Simulation summary

Bi3FeO6 (Cmc21), (110) surface, ending in O over Bi, O and Fe, from the bulk band edges | r2SCAN+U | E_vac − E_VBM: 5.48 eV